Computed values

Cd5S2Se3 [R-3m]; BLYP; N(E) within ~0.2 eV of E_F: 0.214 states/eV per atom
Mg4IrPtSi2 [P-6m2, hexagonal]; rev-vdW-DF2; N(E) within ~0.2 eV of E_F: 0.165 states/eV per atom
IrPdO4 [Cmmm, orthorhombic]; AM05; N(E) within ~0.2 eV of E_F: 0.816 states/eV per atom; largest single-site spin moment (m_max): 0.000 Bohr magnetons
Mn2FeB2 [Cmmm, orthorhombic]; vdW-DF-cx; N(E) within ~0.2 eV of E_F: 0.724 states/eV per atom; spin polarisation in the vicinity of the Fermi level: 29.25 %; largest single-site spin moment (m_max): 2.326 Bohr magnetons
VIrSb [F-43m, cubic], at a pressure of 2.5 GPa; TASK; N(E) within ~0.2 eV of E_F: 0.646 states/eV per atom; Fermi velocity averaged over the Fermi surface: 2.273 10⁵ m/s; spin polarisation in the vicinity of the Fermi level: 96.32 %; largest single-site spin moment (m_max): 1.426 Bohr magnetons
InAl2AsBi2 [P3m1, trigonal], in the unit cell of InAl2AsSb2; DFT-LDA; N(E) within ~0.2 eV of E_F: 0.073 states/eV per atom
MgHfZn2 [Fm-3m]; r2SCAN meta-GGA; N(E) within ~0.2 eV of E_F: 0.273 states/eV per atom; Fermi velocity averaged over the Fermi surface: 6.401 10⁵ m/s; direction-averaged Drude plasma frequency: 4.428 eV; direction-averaged ρλ: 18.79 10⁻¹⁶ Ω m²
Cr3Si-type Mo3Sn, (001) in-plane biaxial strain of -2%; DFT (PBEsol); N(E) within ~0.2 eV of E_F: 0.585 states/eV per atom; energy difference ΔE with respect to the unstrained lattice: 20.54 meV/atom; mean biaxial stress (tension positive): -10.55 GPa
TiNbMoCu [F-43m, cubic], (001) in-plane biaxial strain of +1%; DFT (PBEsol); N(E) within ~0.2 eV of E_F: 0.993 states/eV per atom; Fermi velocity averaged over the Fermi surface: 3.351 10⁵ m/s; energy difference ΔE with respect to the unstrained lattice: 1.367 meV/atom; mean biaxial stress (tension positive): 1.592 GPa
HfAu2 [I4/mmm]; DFT-LDA; N(E) within ~0.2 eV of E_F: 0.471 states/eV per atom; Fermi velocity averaged over the Fermi surface: 2.990 10⁵ m/s
Au2Ge2BiSb [Pm], -0.5% uniaxial strain along [001]; DFT (PBEsol); N(E) within ~0.2 eV of E_F: 0.436 states/eV per atom
Nb8Ir [I4/mmm, tetragonal]; r2SCAN meta-GGA; N(E) within ~0.2 eV of E_F: 0.840 states/eV per atom
ZrPd3 [I4/mmm, tetragonal], in the unit cell of TaPd3; AM05; N(E) within ~0.2 eV of E_F: 0.393 states/eV per atom; Fermi velocity averaged over the Fermi surface: 4.667 10⁵ m/s
W2NbS3Se3 [Cm, monoclinic]; r2SCAN meta-GGA; N(E) within ~0.2 eV of E_F: 0.312 states/eV per atom
WMoRu3Rh3 [Amm2]; DFT-LDA; N(E) within ~0.2 eV of E_F: 0.631 states/eV per atom
Y2Zn6Ga [P-3m1, trigonal]; BLYP; N(E) within ~0.2 eV of E_F: 0.588 states/eV per atom